compound, space group, functional, result
cubic Cu2MnGa, Fm-3m, PBEsol+DMFT, computed band gap 0.00 eV
triclinic ordered Cd0.5Hg0.25Zn0.25S, P1, r2SCAN, directionally averaged hole effective mass (harmonic mean) 0.364 m_e; relative energy taking the Pm atomic ordering with 62% unlike-species pairs as zero -2.224 meV/atom